Calculated properties

Calculations on B2 CoGa (Pm-3m) (+2% uniaxial strain along [001], other dimensions held) with HSE06 (remark: without LO-TO splitting) yield a highest phonon wavenumber at q = 0 (without LO–TO splitting) of 231 cm⁻¹.

Calculations on Rh₂GaB₂ (rhodium gallium boride) (I4/mmm) with PBEsol+DMFT yield a calculated E_gap of 0.0 eV.

Calculations on W₂SiGe (P2/m) with PET-OMAD-S (machine-learned potential) yield a volume per atom of 15 Å3/atom.

With PBEsol, we obtain for HgMn₃S₂Se₂ (R3m) (remark: not the ground state) a mean density of states in a window of roughly ±0.2 eV centred on E_F of 0.332 states/eV per atom, a spin polarisation near the Fermi level of -61.03 % and a maximum local spin moment of 4.348 μ_B.

With revTPSS, we obtain for Fe2CoSn (F-43m) a volume per atom of 13 Å3/atom.

Calculations on Sc₂S (scandium sulfide) (P-3m1) with r2SCAN yield a volume per atom of 21 Å3/atom.

With r2SCAN, we obtain for Ba₃SrMg₂S₆ (barium strontium magnesium sulfide) (Cm) a D_calc of 3.729 g/cm3, a mean NN distance of 2.808 Å, a cell parameter a of 21.77 Å, a b-axis lattice constant of 4.085 Å, a c of 7.827 Å and a conventional-cell β of 108.7 degrees.

With r2SCAN, we obtain for Ba2SrRuO6 (I4/m) (-1.5% biaxial strain in the (001) plane, other dimensions held) (remark: not the ground state) a wavenumber of the lowest-lying optical phonon at the Brillouin zone centre (negative if imaginary) of 70.22 cm⁻¹.